DFT results

With HSE06 hybrid DFT, we obtain for PbHfS₃ (R3c, rhombohedral) (ε_biax = -2.4% in the (0001) plane) a conduction-band effective mass of 0.39 m0.

Calculations on CaRuC (P4/nmm) (at 6 GPa) with DFT (PBEsol) yield a V/N of 17 Å3/atom.

With r2SCAN meta-GGA, we obtain for PbBiPO₆ (P312, trigonal) a ρ of 7.343 g cm⁻³, a mean NN distance of 1.866 Å, a lattice parameter a of 5.151 Å, a unit-cell edge length c of 5.347 Å and an average distance from the Pb site to its 6 nearest neighbors of 2.564 Å.

With DFT-LDA, we obtain for Al₅As₄Sb (Imm2, orthorhombic) (ε_biax = +3.6% in the (001) plane) an energy relative to the unstrained structure of 18.10 meV atom⁻¹ and an avg. in-plane stress (+ = tension) of 3.313 GPa.

With r2SCAN meta-GGA, we obtain for K₂ScInO₄ (P6̄m2, hexagonal) a reciprocal of the direction-averaged inverse hole effective mass of 1.300 m0.

With DFT (PBEsol), we obtain for PdAgSn (P4/nmm, tetragonal) (in the PdNiSn lattice) a mean NN distance of 2.559 Å and an average distance from the Ag site to its 12 nearest neighbors of 2.734 Å.

Calculations on LuHfNO2 (Imma) (at 2.5 GPa) with DFT (PBEsol) yield a conduction-band effective mass of 0.35 m0.

With PET-OMat-S (machine-learned potential), we obtain for Ba₅Mg₆ (P6̄m2, hexagonal) a second-order elastic constant C44 of 4.55 GPa, a ν (Hill average) of 0.330, a polycrystalline P-wave velocity of 2.725 km s⁻¹, an isotropic aggregate VS of 1.374 km s⁻¹ and a Debye temperature from elastic constants of 133.8 K.